Computed values

crystal	symmetry	functional	elastic constant C33 [GPa]	elastic constant C44 [GPa]	Poisson's ratio (Hill average)	longitudinal speed of sound in a polycrystal [km/s]	transverse speed of sound in a polycrystal [km/s]	elastic Debye temperature [K]
CaSiSeO6	P312	r²SCAN	173.9	57.73	0.262	7.814	4.436	659.4